## orthorhombic HfCu6Al6 [Immm, No. 71]
r²SCAN results
avg. imaginary dielectric constant from band-to-band transitions (800–2500 nm): 35.1
volume-normalized absorption cross-section of a small spherical particle in water, averaged over λ = 700–1350 nm: 4.9 μm² per μm³
volume-normalized absorption cross-section of a small spherical particle in water, averaged over λ = 400–700 nm: 13.7 μm² per μm³

## rhombohedral Zr4BN3 [R-3m, No. 166]
r²SCAN results
volumetric mass density: 6.82 g/cm³
decomposition energy (negative if stable): 87 meV/atom
E_coh per atom: 7.01 eV per atom
density of states at the Fermi level: 0.26 per eV per atom

## monoclinic SrNb2O6 [C2/c, No. 15]
r2SCAN+rVV10 results
magnetic moment per atom: 0.00 μB/atom

## triclinic ScGeTe4 [P-1, No. 2]
HSE results
computed band gap Eg: 0.40 eV

## orthorhombic CaMnSnO4 [Pmc21, No. 26], gap: own, wavelength: 589, thickness: 50
r2SCAN+U with independent particles and r2SCAN+U's gap, where absorption reaches 1 per μm results
remark: 1.12 eV above the gap
E(α = 1 μm⁻¹): 2.56 eV

## monoclinic Th6N5(10-1) slab [C2/m, No. 12]
r²SCAN results
surface formation energy: 1.13 J/m²

## triclinic BaNb4O10 [P1, No. 1], temperature: 300
Boltzmann equation in PET-MAD, on a structure that the potential relaxed and DFT didn't results
remark: without scattering by electrons
mean phonon thermal conductivity κph at 300 K from the Peierls-Boltzmann equation with a learned interatomic potential: 4.74 W/m-K
maximum directional lattice thermal conductivity κ_lat at T = 300 K (BTE with MLIP force constants): 9.00 W/m-K
lattice thermal conductivity along the least conductive direction at 300 K (BTE, machine-learned potential): 2.09 W/m-K
MLIP-based Boltzmann-transport lattice thermal conductivity anisotropy (highest/lowest direction) at 300 K: 4.31
Tr(κL)/3 of the isotope-pure crystal at 300 K from the phonon Boltzmann equation with an ML interatomic potential: 4.75 W/m-K
κph(300 K) along a from Boltzmann transport with a machine-learned force field: 5.90 W/m-K

## orthorhombic K5NbO5 [Pbcm, No. 57]
r²SCAN results
κ_lat along the a axis at 300 K from the phonon Boltzmann equation in r2SCAN: 1.00 W/m-K
lattice thermal conductivity along the b axis at 300 K (BTE, r2SCAN): 0.91 W/m-K
κL,c(300 K) from DFT (r2SCAN) + phonon BTE: 1.12 W/m-K
mean free path above which phonons carry half of the heat at 300 K (Boltzmann transport, r²SCAN): 9.1 nm
mean κ_lat at 300 K with no phonon–isotope scattering (r2SCAN phonon BTE): 1.02 W/m-K
Γ_4ph/Γ_total of heat-carrying phonons at 300 K (r2SCAN, BTE): 18.7 %

## monoclinic CaAl2(PO4)2F2 [C2, No. 5]
Boltzmann equation in r2SCAN+U results
wave-like tunneling fraction of the lattice thermal conductivity at 300 K from the Boltzmann transport equation with r2SCAN+U: 7.50 %
ratio of κph along the most conductive direction to that along the least conductive (300 K, Boltzmann equation, r²SCAN+U): 1.22
r2SCAN+U BTE phonon thermal conductivity κph in the direction of poorest heat conduction at 300 K: 5.48 W/m-K
mean phonon Γ/ω at 300 K (r2SCAN+U BTE): 1.58 %
average lattice thermal conductivity at 300 K (r2SCAN+U): 5.91 W/m-K

## monoclinic AsTeSe [P21/c, No. 14]
HSE06+D3 results
ΔHf: -0.02 eV per atom

## Ga2GeO5 [Pnnm]
r²SCAN results
maximum directional lattice thermal conductivity at 300 K from the Boltzmann transport equation with r2SCAN: 3.47 W/m-K

## tetragonal AgCuInGaTe4 [I-4, No. 82]
HSEsol results
magnetic moment per atom: 0.00 μB/atom

## hexagonal PrNiZn4 [P-6m2, No. 187]
r²SCAN results
volumetric mass density: 7.70 g/cm³
decomposition energy (negative if stable): 3 meV/atom
density of states at the Fermi level: 0.52 per eV per atom

## Ca5Cd2 [Ibam]
r²SCAN results
ωp,mid/ωp,max (principal values): 0.87
fraction of incident solar radiation absorbed by a flat surface: 31 %
visible light transmission (VLT) at 10 nm film thickness: 49 %
localised surface plasmon Q factor (−ε1/ε2) for 633 nm light: 1.19
reflectance at 633 nm: 69 %
reflectance contrast between polarisations at 633 nm: 13 points

## tetragonal MgIn2SnAs4 [I-42m, No. 121]
r2SCAN+rVV10 results
ΔHf: -0.38 eV per atom

## tetragonal In2SbSe [P4/mmm, No. 123]
GGA-PBEsol results
intrinsic (phonon-limited) resistivity along the easy transport direction at 300 K: 19.59 μΩ·cm
ratio of the resistivity along the least conductive direction to that along the most conductive: 1.02
phonon-limited electrical resistivity at 77 K from the Ziman formula: 4.05 μΩ·cm
phonon-limited TCR at 300 K: 0.345 % per K
electron mean free time in the Drude model at 300 K: 6.8 fs
unscreened plasma energy ħω_p calculated with the PBEsol functional: 6.04 eV